Computed values

Crystal, Space group, Functional, Remark, Result
BaPRb, F-43m, MGGAC, doubtful, hole effective mass (harmonic mean over directions) 1.433 m0
MoNTi, P4/nmm, HSEsol, -, electronic density of states near the Fermi level (within about 0.4 eV) 0.407 states/eV per atom
Cu4Zn2Si2Se7S, Pm, r2SCAN, -, "hole effective mass (harmonic mean over directions) 0.465 m0; highest zone-center phonon frequency of the computed cell 457.8 1/cm; E_mix (ref. Cu2ZnSiS4 and Cu2ZnSiSe4, both Pmn21) 0.505 meV atom⁻¹"
B2 HfNi, Pm-3m, r2SCAN, -, calculated bandgap 0.00 eV